At the DFT-r2SCAN level, IrNaAs in P4/nmm shows an interband contribution to ε2 at 0.5 eV of 1.3, an interband contribution to ε2 at 0.75 eV of 3.1, an interband contribution to ε2 at 1 eV of 9.5, an interband contribution to ε2 at 1.25 eV of 14, an interband contribution to ε2 at 1.5 eV of 9.2 and an interband contribution to ε2 at 2 eV of 9.0.